DFT results

GGA-PBEsol gives Zn4Al3GaP4O4 (P1) a polycrystalline P-wave velocity of 6.109 km/s, a transverse wave speed c<sub>T</sub> in a polycrystalline solid of 3.159 km/s and a Debye temperature from elastic wave velocities of 423.1 K.

GGA-PBEsol gives ZnNi<sub>6</sub>W (P4/mmm) (remark: without LO-TO splitting) a highest-frequency Γ mode without LO–TO splitting of 284 cm-1.

HSE predicts that GaZn<sub>2</sub>MgSr (Imm2) has a computed energy band gap of 0.00 eV.

GGA-PBEsol predicts that Ti2NiAl9 (P-1) has a density of 3.597 g/cm³, an average nearest-neighbour interatomic distance of 2.553 angstrom, a unit-cell edge length a of 5.465 angstrom, a b of 5.468 angstrom, a cell parameter along the c axis of 6.615 angstrom and a mean nearest-neighbour (NN) distance of nickel for a coordination number of 12 of 2.786 angstrom.

PET-OMAD-S (machine-learned potential) predicts that Al6P5As (C222) has a shear modulus (VRH average) of 41.35 GPa, a polycrystalline Young's modulus (Hill) of 105.8 GPa, an isotropic Poisson ratio (VRH) of 0.279, a Vickers hardness (empirical model) of 6.245 GPa, a polycrystalline P-wave velocity of 7.204 km/s and a transverse wave speed c<sub>T</sub> in a polycrystalline solid of 3.988 km/s.

GGA-PBEsol gives TaAsS (P2<sub>1</sub>/c) a mean S-site bond distance (CN = 3) of 2.444 angstrom.

MACE-MPA-0 (machine-learned potential) gives Cu3O (P-31m) an ω<sub>max</sub>(Γ) of the simulation cell of 376.7 cm-1.

DFT-LDA predicts that BiCu<sub>3</sub>S<sub>4</sub> (I-42m) (remark: doubtful: it includes the strain energy of another functional's geometry) has an enthalpy of formation of -0.31 eV/atom.

WC predicts that ordered Mg<sub>0.5</sub>Zn<sub>0.5</sub>O (Cmmm) (under biaxial strain of +1% in the (001) plane) has a strain energy E<sub>s</sub> of 0.998 meV atom⁻¹ and a mean biaxial stress (tension positive) of 1.236 GPa.

r²SCAN predicts that PbHf<sub>3</sub>O<sub>8</sub> (Immm) ((001) in-plane biaxial strain of -3%, no out-of-plane cell relaxation) has a total (electronic + ionic) dielectric constant of 21.9.

HSE06+D3 predicts that BTe (P-3m1) has a unit-cell edge length a of 3.548 angstrom, a cell parameter along the c axis of 7.792 angstrom, a density of 5.413 g/cm³ and an average nearest-neighbour interatomic distance of 1.982 angstrom.

PET-MAD-S 1.6 (machine-learned potential) predicts that Ta3VC4 (Pm-3m) has a volume per atom of 10.7 Å3/atom.

optB88-vdW gives HfCuInSe<sub>3</sub> (Cmcm) a computed lowest direct bandgap of 0.603 eV.

Stillinger-Weber (force field) gives Zn<sub>3</sub>STe<sub>2</sub> (Cc) a bulk modulus B<sub>0</sub> of 85 GPa.

mBEEF predicts that Al<sub>4</sub>BNP<sub>4</sub> (R3m) has an enthalpy of formation of -0.56 eV/atom.

r²SCAN predicts that ordered Sn<sub>0.1</sub>Si<sub>0.3</sub>Ge<sub>0.6</sub> (Cm) (at 8 GPa) (remark: without LO-TO splitting) has a highest-frequency Γ mode without LO–TO splitting of 444 cm-1.

r2SCAN+D3(BJ) predicts that MoSTe (Cm) (uniaxial strain ε = +3% along [010]) has a volume per atom of 22.4 Å3/atom.

MACE-MPA-0 (machine-learned potential) gives PdFe<sub>4</sub>Hf (F-43m) an enthalpy of formation of -0.23 eV/atom.

r²SCAN predicts that Y<sub>2</sub>C electride (under biaxial strain of -1.6% in the (0001) plane) has an electronic density of states near the Fermi level (within about 0.2 eV) of 0.764 states/eV per atom, a mean Fermi speed of 2.461 10⁵ m/s, a strain energy E<sub>s</sub> of 7.385 meV atom⁻¹ and a mean biaxial stress (tension positive) of -3.232 GPa.

PBEsol+DMFT predicts that W<sub>3</sub>NbTa (I4mm) has a computed energy band gap of 0.00 eV.

GGA-PBEsol gives K<sub>3</sub>CsFr<sub>2</sub>Br<sub>6</sub> (C2/m) an average high-frequency dielectric constant of 2.711 and a directionally averaged long-wavelength refractive index of 1.647.

PET-OMat-S (machine-learned potential) gives NiCuGa2 (I-4m2) a shear modulus (VRH average) of 35.91 GPa, a polycrystalline Young's modulus (Hill) of 98.12 GPa, a c<sub>11</sub> of 158.4 GPa, a c<sub>12</sub> of 124.6 GPa, a c<sub>13</sub> of 91.75 GPa and a c<sub>33</sub> of 169.7 GPa.

HSE predicts that CuAlTi<sub>2</sub> (P4/mmm) (constrained to the Ti<sub>2</sub>AlAg lattice) (remark: without LO-TO splitting) has a highest-frequency Γ mode without LO–TO splitting of 327 cm-1.

MACE-MPA-0 (machine-learned potential) predicts that Zn<sub>2</sub>CdBeSe<sub>4</sub> (R3m) has a bulk modulus B<sub>0</sub> of 56 GPa.

B3PW91 gives Cd5ZnS4Se2 (P3m1) a computed lowest direct bandgap of 1.992 eV.

HSE gives Sb<sub>3</sub>Se<sub>2</sub> (I4/mmm) (remark: doubtful: it includes the strain energy of another functional's geometry) an enthalpy of formation of 0.25 eV/atom.

r²SCAN predicts that AlTe (Fm-3m) (uniaxial strain ε = -0.75% along [001]) (remark: without LO-TO splitting) has a highest-frequency Γ mode without LO–TO splitting of 143 cm-1.

DFT-LDA gives SnSi4Ge3C2 (Imm2) (remark: doubtful: it includes the strain energy of another functional's geometry) an enthalpy of formation of 0.31 eV/atom.

revPBE0 predicts that zinc-blende GaN (F-43m) (+2.25% uniaxial strain along [111]) has a computed lowest direct bandgap of 3.537 eV. Experiment gives unstrained GaN (zincblende, F-43m) a band gap of 3.28 eV.

PBEsol+SOC predicts that CuAuMnGeSe4 (I-4) has a magnetic moment per atom of 0.61 μB per atom.

rev-vdW-DF2 predicts that RhKSe<sub>2</sub> (R3m) has a volume per atom of 23.4 Å3/atom.

GGA-PBEsol gives Ga<sub>2</sub>MgGe (P4/mmm) a c<sub>33</sub> of 72.37 GPa, a c<sub>44</sub> of 12.44 GPa, a direction-averaged Drude plasma frequency of 10.28 eV, a ħω_p,ab of 9.962 eV, an ω<sub>p</sub> ∥ c of 10.89 eV and a direction-averaged resistivity scaling figure of merit (ρ<sub>0λ</sub>) of 6.451 10⁻¹⁶ Ω m².